DFT results

[rev-vdW-DF2] bilayer of GaSe-type Ga2SSe (Se-Ga-Ga-S from the bottom) on H-MoTe2 in AbA AbbA stacking, sites lettered from the bottom, anions in capitals, strained to a common lattice (remark: not checked against measurements; sensitive to the choice of valence shells): energy relative to AbA BccB stacking = 74.34 meV per unit cell, interlayer distance between facing atomic planes = 3.979 Å
[r²SCAN + Boltzmann transport with a constant mean free path] RhSn4 in I41/acd, r2SCAN structure (remark: not checked against measurements): orbital contribution to the transverse MR ratio (3-axis avg., B·λ = 100 T·nm) = 7.1 %, orbital contribution to the transverse MR ratio (3-axis avg., B·λ = 1000 T·nm) = 100 %, orbital LMR at B × MFP = 100 T nm (mean of three axes) = 2.8 %, orbital LMR at B × MFP = 1000 T nm (mean of three axes) = 32 %